Computed values

[r2SCAN meta-GGA] IrTh (space group Cmcm, #63): G-modulus = 21 GPa, modulus of elasticity = 61 GPa